First-principles data

Task: estimate the PBEsol+D3(BJ) result for Al4GaNPAs3 (Cm, no. 8) (remark: doubtful: it includes the strain energy of another functional's geometry).
Answer: E_mix (ref. Ga5NPAs3 and Al5NPAs3, both Cm) 23.70 meV/atom